First-principles data

## Mg3CoV16O36 (I4)
r2SCAN+U results
average volume per atom: 11.5 Å3/atom

## As7BS48Sb24 (Cm)
r²SCAN results
average volume per atom: 25.4 Å3/atom